Formula; Space group; System; Theory; Remark; Result
AlMgYSe4; Imma; beryllium at the aluminum position, defect formation energy minimized over growth conditions; r²SCAN+rVV10 with HSE06 band edges; -; "formation energy at the VBM for charge state +3 1.62 eV; formation energy at the VBM for charge state +2 1.13 eV; formation energy at the VBM for charge state 0 1.50 eV; formation energy at the VBM for charge state -1 1.85 eV"
alpha-Ga4GeO8; C2/m; fluorine at the oxygen position, Wyckoff 4i, at 0.16 0 0.22 in direct coordinates; HSE06; -; "trap level Et − Ev (+/0) 4.23 eV; trap depth Ec − Et (+/0) 0.04 eV"
Al2CS; I-42d; native carbon interstitial; HSE06; -; "trap level Et − Ev (2+/+) 1.68 eV; trap depth Ec − Et (2+/+) 0.84 eV"
SrB2S4; P2_1/c; fluorine at the sulfur position, at (0.27, 0.01, 0.86) on a 4e lattice site; HSE06; -; "trap level Et − Ev (+/−) 2.09 eV; trap depth Ec − Et (+/−) 1.73 eV"
beta-Si3N4; P6_3/m; silicon vacancy neighboring phosphorus at the silicon position; HSE06; "the host may rearrange around P_Si–v_Si(+1); P_Si–v_Si can rearrange into a lower defect; shallow levels aren't counted"; upper limit of the stable charge-state range 1 e
defect chalcopyrite Ga2ZnSe4; -; lithium at the zinc position; r²SCAN with HSE06 band edges; further charges may be stable; FWHM at 300 K of the luminescence from electron capture by a centre of charge 0 0.35 eV
Li2SrGeS4; I-42m; Ge on Li's site, in the growth that favours it most; r²SCAN with HSE06 band edges; further charges may be stable; formation energy ΔEf with the Fermi level at the center of the bandgap 0.89 eV
Ni2SbTe2; P63/mmc; neutral Ni vacancy, Ni-rich; r²SCAN+rVV10; -; "defect formation energy (no ionic relaxation) 1.23 eV; Δμ_tot 0.0 Bohr magnetons"
MgAg2GeS4; Pmn2_1; (110) surface plane, top layer Mg, then S, from the bulk band edges; HSE06; -; ionization potential (IP) 6.07 eV
double perovskite WZnSr2O6; P2_1/c; lanthanum at the strontium position; r²SCAN with HSE06 band edges; "further charges may be stable; The perfect crystal gains by a distortion that a defect or a carrier set off in another calculation, so it is probably unstable at 0 K, and these numbers are for the undistorted form"; luminescence band width at 300 K for capture of a hole by the defect with charge 0 0.65 eV
kesterite-type SnMgCu2Se4; -; antisite magnesium on the tin sublattice, defect formation energy minimized over growth conditions; r²SCAN with HSE06 band edges; further charges may be stable; formation energy ΔEf with the Fermi level at the center of the bandgap 1.63 eV
Si; -; substitutional nitrogen impurity neighboring a substitutional aluminum impurity; r²SCAN; -; trap level Et − Ev (0/−) 0.73 eV
Mg2AsN3; Cmc21; (100) surface, ending in Mg over N, from the bulk band edges; HSE06; -; CBM depth below vacuum 1.02 eV
La2AgSi2; C2/m; (001) surface, ending in Si over La; r²SCAN; -; work function φ 2.68 eV
Cu3SnP4O16; Pm; (010) surface plane, top layer 2 O, then CuSnP2O4 and, on the other side, top layer 2 O, then Cu2P2O4; r²SCAN; -; "mean surface excess energy per unit area 0.51 J/m2; azimuthally averaged mean surface stress (tensile > 0) 1.5 N/m"
Au2GdSi2; I4/mmm; (001) surface plane, top layer a half layer of Gd, then Si; r²SCAN; -; E_surf 1.52 J/m2
BaTaF7; Pa-3; Mo on Ta's site, in the growth that favours it most; r²SCAN with HSE06 band edges; Its formation energy is below zero at every Fermi level, so either the crystal takes up this defect in bulk, or a competing phase that would limit it isn't listed; formation energy ΔEf with the Fermi level at the center of the bandgap -0.18 eV
double perovskite ReCoCa2O6; -; -; r²SCAN; -; calculated energy band gap 0.12 eV
InBiBa2Se5; Cmc2_1; magnesium at the indium position; HSE06; -; "trap level Et − Ev (+/−) 0.38 eV; trap depth Ec − Et (+/−) 1.40 eV"
Sn2Cu2Ca; C2/m; (40-1) surface plane, top layer Cu, then CaSn2; r²SCAN; -; E_surf 0.65 J/m2
ZnB2F8; C2/c; (010) surface plane, top layer 2 F, then 2 B (out of B2F4), 4 F (out of B2F4), 2 F and Zn; r²SCAN+rVV10; -; isotropic part of the surface stress tensor (positive for tension) 0.1 N/m
BaTa4O6; P4/mmm; (101) surface, ending in O (out of TaO2) over TaO (out of TaO2) and BaTa and, on the other side, ending in O (out of TaO2) over TaO (out of TaO2) and TaO2; r²SCAN; -; "mean surface excess energy per unit area 1.88 J/m2; azimuthally averaged mean surface stress (tensile > 0) 1.8 N/m"
takedaite (Ca3B2O6); -; chlorine at the oxygen position; r²SCAN with HSE06 band edges; -; luminescence band width at 300 K for capture of a hole by the defect with charge -1 1.03 eV
CaMg3GeN4; Cm; Al on Mg's site, site 2a at 0.79 0 0.15, in equilibrium with the phases into which the crystal would decompose; r²SCAN with HSE06 band edges; -; formation energy ΔEf with the Fermi level at the center of the bandgap 0.07 eV